Computed values

compound & case & method & remark & total energy difference with respect to the polar Pca2_1 polymorph [meV per formula unit] \\
\hline
monoclinic (P21/c) ZrO2 with Zn on 6.25% of the cation sites and Mo on 6.25% of the cation sites & stress-free, one quasi-random Zr28Zn2Mo2O64 cell & HSE06 on r²SCAN+rVV10 geometries & not checked against measurements & -51.8 \\
P21/c-phase Hf0.5Zr0.5O2 with 6.25% of the cation sites taken by Sc and 3.12% of the anion sites taken by H & unstressed, disorder represented by a single Hf15Zr15Sc2O62H2 quasirandom cell & PBEsol & not checked against measurements & -60.1 \\
antipolar orthorhombic (Pbca) HfO2 with N on 1.56% of the anion sites and F on 1.56% of the anion sites & Hf32O62NF supercell, cell shape and volume relaxed to zero stress & r2SCAN & not checked against measurements & -14.3 \\
tetragonal P42/nmc ZrO2 with Sc substituting 3.12% of the cation sites and H substituting 1.56% of the anion sites & unstressed, disorder represented by a single Zr31ScO63H quasirandom cell & r2SCAN & the same calculation in r2SCAN+rVV10 missed its lab check & 31.0 \\
tetragonal (P42/nmc) ZrO2 with Sc on 6.25% of the cation sites and Cl on 3.12% of the anion sites & stress-free, one quasi-random Zr30Sc2O62Cl2 cell & r2SCAN & the same calculation in r2SCAN+rVV10 missed its lab check; the tetragonal cell is distorted, and is tetragonal only on average & 28.9 \\
antipolar orthorhombic (Pbca) HfO2 with Sr on 3.12% of cation sites, compensating vacancies on 1.56% and uncompensated vacancies on 3.12% of O sites & unstressed, disorder represented by a single Hf31SrO61 quasirandom cell & PBEsol & not checked against measurements & -12.2 \\
tetragonal HfO2:Ba,Nb (P42/nmc, 3.12% Ba and 6.25% Nb relative to all cations) & unstressed, disorder represented by a single Hf29Nb2BaO64 quasirandom cell & PBEsol & the same calculation in r2SCAN+rVV10 missed its lab check; the tetragonal cell is distorted, and is tetragonal only on average & 39.3 \\
tetragonal ZrO2:Sc,W (P42/nmc, 12.5% Sc and 6.25% W relative to all cations) & unstressed, disorder represented by a single Zr26Sc4W2O64 quasirandom cell & r²SCAN+rVV10 & this method missed its lab check & -2.6 \\
antipolar orthorhombic (Pbca) HfO2 with Al on 6.25% of the cation sites and H on 3.12% of the anion sites & stress-free, one quasi-random Hf30Al2O62H2 cell & PBEsol & not checked against measurements & -0.2 \\
tetragonal HfO2 (P42/nmc) whose cation sites are 6.25% Y and 6.25% Gd and whose O sites are 3.12% vacant for charge compensation & unstressed, disorder represented by a single Hf28Y2Gd2O62 quasirandom cell & LDA & the same calculation in r2SCAN+rVV10 missed its lab check; the tetragonal cell is distorted, and is tetragonal only on average & -26.6 \\
P21/c-phase ZrO2 with 3.12% of the cation sites taken by Sc and 1.56% of the anion sites taken by Cl & unstressed, disorder represented by a single Zr31ScO63Cl quasirandom cell & HSE06 on r²SCAN+rVV10 geometries & not checked against measurements & -57.5 \\
non-polar orthorhombic Hf0.5Zr0.5O2 (space group Pbcn) co-doped with 6.25 cat.% Ba and 12.5 cat.% Nb & unstressed, disorder represented by a single Hf13Zr13Nb4Ba2O64 quasirandom cell & r2SCAN & not checked against measurements & -20.4 \\
cation-anion co-doped ZrO2 (Y on 6.25% of metal sites, Cl on 3.12% of anion sites) in the antipolar orthorhombic Pbca phase & unstressed, disorder represented by a single Zr30Y2O62Cl2 quasirandom cell & r2SCAN & not checked against measurements & -12.9 \\
tetragonal HfO2:Al,V (P42/nmc, 9.38% Al and 9.38% V relative to all cations) & unstressed, disorder represented by a single Hf26Al3V3O64 quasirandom cell & PBEsol & the same calculation in r2SCAN+rVV10 missed its lab check; the tetragonal cell is distorted, and is tetragonal only on average & -34.6 \\
P21/c monoclinic phase of Hf0.5Zr0.5O2 with Zn dopants on 6.25% of cation sites and W co-dopants on 6.25% & unstressed, disorder represented by a single Hf14Zr14Zn2W2O64 quasirandom cell & PBEsol & not checked against measurements & -50.3 \\
P21/c-phase ZrO2 with 3.12% of the cation sites taken by Al and 1.56% of the anion sites taken by H & unstressed, disorder represented by a single Zr31AlO63H quasirandom cell & r2SCAN & not checked against measurements & -45.9 \\
tetragonal HfO2 (P42/nmc) whose cation sites are 3.12% Al and 3.12% Y and whose O sites are 1.56% vacant for charge compensation & unstressed, disorder represented by a single Hf30AlYO63 quasirandom cell & HSE06 on r²SCAN+rVV10 geometries & the same calculation in r2SCAN+rVV10 missed its lab check; the tetragonal cell is distorted, and is tetragonal only on average & 23.4 \\
La/Gd co-doped Hf0.5Zr0.5O2 (3.12/3.12 cat.%, antipolar o-phase, Pbca) with 1.56% of its O sites vacant for charge balance & unstressed, disorder represented by a single Hf15Zr15LaGdO63 quasirandom cell & LDA & not checked against measurements & -13.4 \\
antipolar orthorhombic (Pbca) HfO2 with Se on 3.12% of the anion sites & Hf32O62Se2 supercell, cell shape and volume relaxed to zero stress & r²SCAN+rVV10 & not checked against measurements & -23.3 \\
orthorhombic antipolar ZrO2 (space group No. 61, Pbca) containing europium on 12.5% of its cation sites and charge-balancing oxygen vacancies on 3.12% of its O sites & unstressed, disorder represented by a single Zr28Eu4O62 quasirandom cell & r2SCAN & not checked against measurements; a more distorted form of the stress-free polar phase is lower & -12.1 \\
P21/c monoclinic phase of HfO2 with Mg dopants on 3.12% of cation sites and W co-dopants on 3.12% & unstressed, disorder represented by a single Hf30MgWO64 quasirandom cell & HSE06 on r²SCAN+rVV10 geometries & not checked against measurements & -66.9 \\
monoclinic (P21/c) Hf0.5Zr0.5O2 with Al on 9.38% of the cation sites and V on 9.38% of the cation sites & stress-free, one quasi-random Hf13Zr13Al3V3O64 cell & r²SCAN+rVV10 & not checked against measurements & -45.9 \\
monoclinic (P21/c) Hf0.5Zr0.5O2 with Zn on 3.12% of the cation sites and W on 3.12% of the cation sites & stress-free, one quasi-random Hf15Zr15ZnWO64 cell & r²SCAN+rVV10 & not checked against measurements & -35.1 \\
non-polar orthorhombic (Pbcn) HfO2 with Mg on 6.25% of the cation sites and Mo on 6.25% of the cation sites & stress-free, one quasi-random Hf28Mg2Mo2O64 cell & r2SCAN & not checked against measurements & -3.7 \\